{"formula": "tetragonal GaNiRh2", "sg": "P4/mmm", "xc": "DFT (r2SCAN)", "electrons per atom (filled shells, Ga 4p)": 2.2, "band centre from the Fermi level (filled shells, Ga 4p) [eV]": -4.16}
{"formula": "monoclinic Ga2ZnCa2", "sg": "C2/m", "xc": "DFT (r2SCAN)", "electrons per atom (filled shells, Zn 3d)": 10, "band centre from the Fermi level (filled shells, Zn 3d) [eV]": -7.32, "electrons per atom (filled shells, Ga 4s)": 1.5, "band centre from the Fermi level (filled shells, Ga 4s) [eV]": -6.05, "electrons per atom (filled shells, Ga 4p)": 3.1, "band centre from the Fermi level (filled shells, Ga 4p) [eV]": -1.79}
{"formula": "hexagonal AlZr4PN2", "sg": "P-6m2", "xc": "DFT (r2SCAN)", "electrons per atom (filled shells, N 2p)": 4.0, "band centre from the Fermi level (filled shells, N 2p) [eV]": -5.32}
{"formula": "monoclinic Co3Er2Ge5", "sg": "C2/c", "xc": "DFT (r2SCAN)", "electrons per atom (filled shells, Er 5d)": 2.3, "band centre from the Fermi level (filled shells, Er 5d) [eV]": -3.25, "electrons per atom (filled shells, Co 3d)": 8.0, "band centre from the Fermi level (filled shells, Co 3d) [eV]": -1.93, "electrons per atom (filled shells, Ge 4s)": 1.4, "band centre from the Fermi level (filled shells, Ge 4s) [eV]": -9.23}
{"formula": "hexagonal MnSr3N3", "sg": "P63/m", "xc": "DFT (r2SCAN)", "electrons per atom (filled shells, Mn 3d)": 5.4, "band centre from the Fermi level (filled shells, Mn 3d) [eV]": -3.06, "electrons per atom (filled shells, N 2p)": 4.5, "band centre from the Fermi level (filled shells, N 2p) [eV]": -3.28}
{"formula": "CrMn2As4", "sg": "C2/m", "xc": "DFT (r2SCAN)", "electrons per atom (filled shells, As 4p)": 3.7, "band centre from the Fermi level (filled shells, As 4p) [eV]": -3.00}
{"formula": "monoclinic U3Ba4O10", "sg": "C2", "xc": "r²SCAN+U", "electrons per atom (filled shells, Ba 5p)": 5.9, "band centre from the valence band top (filled shells, Ba 5p) [eV]": -14.40, "electrons per atom (filled shells, U 6d)": 1.5, "band centre from the valence band top (filled shells, U 6d) [eV]": -5.53, "electrons per atom (filled shells, U 5f)": 2.8, "band centre from the valence band top (filled shells, U 5f) [eV]": -1.73}
{"formula": "orthorhombic Np2RhKS4", "sg": "Cmcm", "xc": "DFT (r2SCAN)", "electrons per atom (filled shells, K 3p)": 6.0, "band centre from the Fermi level (filled shells, K 3p) [eV]": -14.41, "electrons per atom (filled shells, Rh 4d)": 8.1, "band centre from the Fermi level (filled shells, Rh 4d) [eV]": -2.40, "electrons per atom (filled shells, Np 6d)": 2.2, "electrons per atom (filled shells, Np 5f)": 4.1}
{"formula": "trigonal TaSnBiO6", "sg": "P-31c", "xc": "DFT (r2SCAN)", "electrons per atom (filled shells, Bi 6s)": 1.8, "band centre from the valence band top (filled shells, Bi 6s) [eV]": -8.52, "electrons per atom (filled shells, Bi 6p)": 1.2, "band centre from the valence band top (filled shells, Bi 6p) [eV]": -4.32, "electrons per atom (filled shells, Sn 5s)": 0.6, "band centre from the valence band top (filled shells, Sn 5s) [eV]": -6.99}
{"formula": "rhombohedral ZnBa2SbO6", "sg": "R-3m", "xc": "DFT (r2SCAN)", "electrons per atom (filled shells, Ba 5p)": 5.9, "band centre from the valence band top (filled shells, Ba 5p) [eV]": -10.52, "electrons per atom (filled shells, Zn 3d)": 9.8, "band centre from the valence band top (filled shells, Zn 3d) [eV]": -4.95, "electrons per atom (filled shells, Sb 5s)": 0.7, "band centre from the valence band top (filled shells, Sb 5s) [eV]": -7.43}
{"formula": "AuSnTe3", "sg": "P-1", "xc": "r²SCAN+rVV10", "electrons per atom (filled shells, Au 5d)": 9.6, "band centre from the Fermi level (filled shells, Au 5d) [eV]": -4.81, "electrons per atom (filled shells, Sn 5s)": 1.9, "band centre from the Fermi level (filled shells, Sn 5s) [eV]": -6.03, "electrons per atom (filled shells, Sn 5p)": 2.0, "electrons per atom (filled shells, Te 5s)": 1.9}
{"formula": "hexagonal Hf4SiC2Sb", "sg": "P-6m2", "xc": "DFT (r2SCAN)", "electrons per atom (filled shells, Hf 5d)": 3.0, "electrons per atom (filled shells, Si 3p)": 2.8, "band centre from the Fermi level (filled shells, Si 3p) [eV]": -2.91, "electrons per atom (filled shells, C 2p)": 3.3, "band centre from the Fermi level (filled shells, C 2p) [eV]": -3.77, "electrons per atom (filled shells, Sb 5s)": 1.5}